Computed values

Calculations on the Nᵢ–Nb_Hf center in monoclinic hafnium oxide (net charge 0, at the O lattice position having 3 Hf atoms 2.04 to 2.14 Å away) with DFT (r2SCAN) (remark: such values missed their lab check, which had only other elements) yield a Hf 4f binding energy shift relative to defect-free bulk in the initial-state approximation (single atom 2.5 Å from the defect centre) of -0.01 eV, a Hf 4f binding energy shift relative to defect-free bulk in the initial-state approximation (single atom 3.0 Å from the defect centre) of -0.07 eV and a Hf 4f binding energy shift relative to defect-free bulk in the initial-state approximation (single atom 3.6 Å from the defect centre) of 0.14 eV.
Calculations on the La_Hf–C_O center in ordered Hf₀.₅Zr₀.₅O₂ in Pc, no. 7 (ferroelectric orthorhombic phase with alternating (001) planes of Hf and Zr, q = -1, at the O site neighboring 2 Hf at 2.12–2.24 Å and 2 Zr at 2.15–2.26 Å) with DFT (r2SCAN) (remark: such values missed their lab check, which had only other elements; the frozen core may make Hf's shifts 10 to 20% too large) yield a Hf 4f binding energy shift relative to defect-free bulk in the initial-state approximation (single atom 2.6 Å from the defect centre) of -0.74 eV.